We ran DFT-PBEsol on ordered GaHf₀.₅Zr₀.₅P₂F (Imm2) and found that its density is 5.046 g/cm³, its mean distance to the nearest neighbour is 2.329 Å, its lattice constant a is 3.816 Å, its lattice constant b is 14.89 Å, its lattice constant c is 6.616 Å and its mean distance from Hf to its 6 nearest neighbours is 2.605 Å. When a neutral H interstitial in MgCdZnS3 (P3m1) (24-atom cell) is calculated with DFT-PBEsol, the largest shift of a host atom is 0.564 Å.